DFT results

- TaW3Mo3 in Cm, +1% equibiaxial strain in (001): DFT (LDA) theoretical energy band gap 0.0 eV
- LaIn6 in P4/nbm, -1.5% [100] uniaxial strain: WC theoretical energy band gap 0.0 eV
- cubic CsPbBr3 in Pm-3m: GW (G0W0@PBE) theoretical energy band gap 2.5 eV
- AlSb: DFT (LDA) theoretical energy band gap 1.1 eV [measured: band gap = 1.62 eV (300 K)]